DFT results

crystal	symmetry	case	theory	remark	result
Sn-substituted GaSb (F-43m, 3.12% Sn occupancy on the Ga site, 5.5×10²⁰ cm⁻³)	-	periodic array of neutral dopants, at the undoped r2SCAN+rVV10 lattice, no spin-orbit coupling	TASK on r2SCAN geometries	the same calculation in HSE06 missed its lab check; the sampled k-points may miss some valleys	increase in the absorption threshold energy on adding the same number of electrons to the undoped host in jellium 0.597 eV; electron effective mass from the plasma frequency (undoped host in jellium, same n) 0.175 m₀; unscreened plasma frequency of the undoped host with the same number of electrons in a jellium background 2.08 eV
gas-phase ligand exchange Ti(CH3)2Cp2 + SiH3N(CH3)2 → Ti(N(CH3)2)(CH3)Cp2 + SiH3CH3	-	-	ωB97X-D3(BJ)	-	entropy of the singlet transition state relative to the separated reactants at 298 K and 1 bar -241.7 J/(mol K); ZPE(TS) − ΣZPE(isolated reactants) for the singlet path 20.7 kJ/mol
isolated Au_ad on Cu(100) (biaxial tension, ε = 1.5%)	-	-	r2SCAN+rVV10	-	adatom–surface-atom exchange energy 0.149 eV
H-saturated 4H-SiC(000-1) (one H on each topmost C) after 2.0 O/nm² of adsorption	-	removal of one surface atom as Si(g), 0.98 nm² cell	HSE06//r2SCAN+rVV10	not checked against measurements; a rebuilt layer, which a real surface needn't reach; an upper bound; on the hexagonally stacked one of this polytype's two terraces	removal energy at the easiest site found, with any ligands taken from the surface 9.16 eV
amorphous phase of In-Ga-Zn-O with 1:1:4 cation stoichiometry	-	O atom (bonded to 2 In and 1 Ga; 3.39 Å from the defect) at interstitial H (charge +1; as a hydroxyl; nearest metals Zn at 2.3 Å, Ga at 2.6 Å, Ga at 2.7 Å, In at 2.9 Å and Zn at 2.9 Å)	HSE06 on r2SCAN geometries	such values missed their lab check; a learned potential made the glass	¹⁷O QCC (C_Q) 4.50 MHz
a shorted capacitor of polar (Pca21) Hf0.5Zr0.5O2 (001) between O-ended IrO2(100) electrodes	-	8 cation planes thick, ordered alloy, rutile IrO2 strained to fit the film, abrupt single-domain model, polarization counted from cubic fluorite, with 1 O added for each outermost cation at its top interface, polarized away from the top interface, planes counted from the interface that the polarization points away from	r2SCAN+rVV10	not checked against measurements; the film became distorted at an interface	average Bader charge of the cations in cation plane 7 2.66 e; average Bader charge of the cations in cation plane 8 2.63 e
zircon-type hafnium(IV) silicate	-	As(O)	DD-RSH-CAM	an unsure finite-size correction; the carriers may be the host's own; a charge may not be stable; this method missed its lab check	(5+/7+) transition level above the valence band 0.88 eV; (5+/7+) transition level below the conduction band 8.01 eV
amorphous In2O3	-	O atom (bonded to 3 In; 2.95 Å from the defect) at two interstitial H from a split H2 (charge 0; as one H on metal and a hydroxyl; the metals nearest to either H are In at 1.7 Å, In at 2.7 Å, In at 2.8 Å, In at 2.9 Å and In at 3.2 Å)	DFT (r2SCAN)	such values missed their lab check; a learned potential made the glass; includes a lasting rearrangement of the glass	¹⁷O QCC (C_Q) 4.51 MHz; EFG tensor asymmetry 0.86
reaction Ti(N(CH3)2)2Cl2* → Ti(N(CH3)2)2Cl* + Cl* on Al-terminated Al3Ti(110) precovered with 17.1 Al per nm²	-	1.4 nm² cell	harmonic transition-state theory on rev-vdW-DF2	this method missed its lab check on clean surfaces' barriers; may be too fast, as any rise to the separated fragments isn't counted	200 °C forward rate constant, log10(k/s⁻¹) 9.7; 300 °C forward rate constant, log10(k/s⁻¹) 10.3; 400 °C forward rate constant, log10(k/s⁻¹) 10.8; base-10 logarithm of the reactive sticking coefficient at 300 °C -1.4
O dangling bond (backed by one Al and one H) near the interface of amorphous Al2O3 on monolayer WSe2	-	0.9 Å into the amorphous Al2O3 from interface 2, total charge 0, reaction: O-H + H′2 → O-H′ + HH′	HISS	one path at one site in one model; an end point may not be fully relaxed; more than one step, with one saddle converged; not checked against measurements	forward activation energy 1.79 eV; reverse barrier 1.79 eV
the reaction HCHO* → CH2* + O* on Rh(111) precovered with 1.9 acac per nm²	-	1.57 nm² cell, acac: acetylacetonate	RPBE//rev-vdW-DF2	the clean surface's cell may differ in width	ΔETS relative to the clean surface (gas-phase reference for both) 0.15 eV
Zn2SnO4 (P4122) with Ge at 3.1×10²¹ cm⁻³ on 25% of Sn sites	-	periodic array of neutral dopants, at the undoped r2SCAN lattice	DFT (r2SCAN)	not checked against measurements	mean stress-free linear lattice strain -0.841 %; Δc/c upon cell relaxation -0.940 %; linear strain transverse to c on releasing the cell constraint -0.792 %; linear lattice dilation per unit dopant density -2.73 Å³; computed bandgap variation arising from impurity-induced lattice strain alone 0.108 eV
amorphous phase of In-Ga-Zn-O with 1:4:1 cation stoichiometry	-	In atom (bonded to 5 O at 2.04 to 2.18 Å), defect-free, quenched sample 7	r2SCAN with semicore states	such values missed their lab check, which had only other elements; a learned potential made the glass	nuclear quadrupole interaction constant C_Q(¹¹⁵In) 100 MHz
theta-aluminum(III) oxide	-	V(O), on the O site with 3 Al neighbours at a mean 1.83 Å, net spin 0 μB at charge +2 and 1 μB at charge +1	DD-r2SCAN	one charge is never the lowest (negative U); one vibration describes it poorly; such values missed their lab check	electron–phonon coupling strength (Huang–Rhys factor) in charge state +2, from the geometry of charge state +1 63; effective harmonic phonon energy of the q = +2 potential energy curve in the +2/+1 configuration coordinate diagram 37 meV; electron–phonon coupling strength (Huang–Rhys factor) in charge state +1, from the geometry of charge state +2 54; effective harmonic phonon energy of the q = +1 potential energy curve in the +2/+1 configuration coordinate diagram 40 meV; PL FWHM (0 K, electron capture, initial charge +2) 0.50 eV; emission linewidth at 0 K for hole capture by the +1 charge state 0.64 eV
Sc in place of one Mo atom in the top plane of the stepped Mo(321) surface	-	-	r2SCAN+rVV10 on rescaled rev-vdW-DF2 geometries	the same calculation in rev-vdW-DF2 missed its lab check on pure metals	Sc_Mo defect formation energy with chemical potentials from solid Sc and solid Mo -1.35 eV; seg. energy (ref. like site at depth 4.0 Å, negative favors this site) -1.28 eV
amorphous SnO2	-	one Ne atom, at one cell's bottleneck, in a ring of 4 Sn and 4 O atoms, centred 0.65 Å from the nearest atom of the undisturbed glass, closest contact Ne to O 2.18 Å	r2SCAN on r2SCAN+rVV10 geometries	not checked against measurements; a learned potential made the glass; bonds of the glass change	permeation barrier (highest point on the lowest-barrier path through the glass, relative to the free gas) 3.32 eV; overall diffusion barrier along the optimal minimum-energy path (MEP) through the glass, referenced to the lowest-energy site 2.49 eV
low quartz (silicon(IV) oxide)	-	C(O)–N(O) complex, in its lowest form at each charge	DD-r2SCAN	the supercell may bias an open shell's anisotropy; depends on the cell's size; not checked against measurements	lowest principal value of the force dipole tensor at defect charge q = 0 (positive when it dilates the crystal) -11.7 eV; intermediate principal elastic dipole component, charge 0 (sign convention: positive = expansive) -2.9 eV; elastic dipole tensor, max. principal value (q = 0, > 0 for expansion) 4.0 eV
Al vacancy near the interface of SiO2 on the polar faces of Al0.25Ga0.75N	-	0.6 Å into the Al0.25Ga0.75N from interface 1, the metal face, (0001), of Al0.25Ga0.75N against SiO2, at a site bonded to 3 N + 1 O	TASK	one site in one model; the same calculation in HSE06 missed its lab check	effective U for charge state -2 0.83 eV
cobalt metal	P63/mmc	F interstitial migration, ferromagnetic	PBEsol on rescaled RPBE geometries	not checked against measurements	activation barrier for 3D migration neglecting zero-point vibrational energy 0.56 eV; migration energy Em for three-dimensional diffusion including RPBE ZPE 0.55 eV
cubic BAs	F-43m	C on As's site next to C on As's site, charge 0, Cs symmetry	RPBE at r2SCAN's lattice	the structure may be metastable in r2SCAN; further local modes may be missing	d_min(C–B) at the defect (64-atom host supercell, 1 k-point) 1.605 angstrom; mean C–B distance (3 B neighbours) at the defect C with the longer distance to its nearest B, 64-site cell, 1 k-point 1.625 angstrom
HfZrO4	Pc	Sr on Hf's site next to a vacancy of O, an ordered alloy, in its lowest form at each charge	DFT (r2SCAN)	not checked against measurements	relaxation volume of the defect with charge -1, electron chemical potential at the VBM 9.9 Å³; relaxation volume ΔV_rel of the -1 charge state, Fermi energy at the conduction band edge 7.8 Å³
H interstitial near the m-ZrO2(001)/a-SiO2 interface	-	0.7 Å into the amorphous SiO2 from interface 1, bonded to 1 O at charge +1, bonded to 1 Si at charge -1	hybrid DFT (HSE06)	one site in one model; a metastable level; this method missed its lab check; includes rebonding	optical level for charge 0 to -1, above the valence-band maximum of monoclinic ZrO2 5.29 eV; lattice relaxation energy following the vertical 0 → -1 transition 3.10 eV; optical level for charge -1 to 0, above the valence-band maximum of monoclinic ZrO2 0.27 eV; lattice relaxation energy following the vertical -1 → 0 transition 1.92 eV; configuration-coordinate difference ΔQ between the 0 and -1 charge states 3.9 amu^½ Å
alpha-gallium mononitride	-	Fe(Ga)–F(i) complex, net spin 4 μB at charge 0 and 5 μB at charge -1	DD-r2SCAN	the same atoms are lower as another defect; such barriers missed their lab check, and real ones can be far lower	ΔEb for electron capture, q = 0 (classical, from potential energy curves along the configuration coordinate) 1.20 eV; Marcus activation energy for electron capture by the defect in charge state 0 1.68 eV; Marcus barrier for hole capture in charge state -1 0.08 eV
wolfram	Pm-3n	He interstitial migration, under 1 bar of He, as if the solution stayed dilute and no compound formed	r2SCAN + harmonic transition-state theory	not checked against measurements; rough, as the barrier is comparable to kT	base-10 logarithm of the permeability in atoms per meter per second at 100 °C -63.5; base-10 logarithm of the permeability in atoms per meter per second at 400 °C -28.0; base-10 logarithm of the permeability in atoms per meter per second at 800 °C -11.6
O-deficient site (V_O) with added F close to the a-ZrO2/a-Al2O3 interface	-	0.1 Å into the amorphous Al2O3 from interface 1	hybrid DFT (HSE06)	one site in one model; the defect moves or rebonds away from this site; includes a wider rearrangement of the stack; not checked against measurements	binding energy of F relative to a free F atom (positive if bound), charge state +1 before and after binding 5.59 eV
Zn_n cluster (n = 3) adsorbed on a 1T-phase PtSe2 monolayer	-	unreacted with the surface	DFT (PBEsol)	the same calculation in r2SCAN+rVV10 missed its lab check	ΔE(upright or heaped − flat-lying) -0.02 eV
C2H4 adsorbed on Ge(100)-(2×1), with one Cl on each dimer atom	-	coverage 0.78 per nm², reacted: 2 of its C on 1 Ge, inserted into a surface bond, and in the surface 1 Ge-Ge bond opened	r2SCAN+rVV10	not checked against measurements; other products may be lower	reaction energy for chemisorption from the gas, with reaction at the surface (negative = exothermic) -0.82 eV
interstitial Co atom in a-SiOₓ (x = 1.5)	-	mean over cells' lowest sites	DFT (r2SCAN)	not checked against measurements; the glass is a bond-switching model	(0/+) donor level above the valence band 1.07 eV; (−/0) acceptor level above the valence band 1.92 eV
IrAl	Pm-3m	Mn on Al's site at the antiphase boundary on (110), with a shift of 1/2[1-11], after sliding sideways from the ideal structure	PBEsol on r2SCAN geometries	not checked against measurements	segregation energy at the site closest to the fault plane (negative = bound) 0.275 eV; E_seg at the near-fault site favoured by r2SCAN but not by this method, negative for binding 0.179 eV
the gas-phase reaction MoCl5(NCMe) → MoCl5 + MeCN	-	NCMe: acetonitrile	a collision-limit estimate on ωB97M(2)//PBE0-D3(BJ)	not checked against measurements	upper bound on log10(k∞/s⁻¹) at 200 °C 10.1; upper bound on log10(k∞/s⁻¹) at 300 °C 11.4; upper bound on log10(k∞/s⁻¹) at 400 °C 12.3
niobium(III) nitride	P-6m2	Li interstitial migration	PBEsol on r2SCAN geometries	not checked against measurements	migration barrier in all three dimensions 4.96 eV; formation energy of the highest transition state for Li migration, referenced to bulk Li 7.62 eV
hydroxylated (-111)-oriented monoclinic ZrO2 surface with 4.5 × 10¹⁴ bridging OH/cm²	-	band of the Hf-O stretch of O bonded to Hf and three Zr (mixed with the Zr-O stretch of O bonded to Hf and three Zr; Hf-O stretch of OH bonded to Hf and two Zr; one mode per cell) at the reacting site after the step O-HfCl3* + H2O → O-HfCl2(OH)* + HCl (earlier: HfCl4 binds at O-H and loses Cl as HCl), 1.3 nm² cell	r2SCAN+rVV10	the product may have lower forms; less sure, as it couples to atoms that were held	contrib. of named motion to band 28 %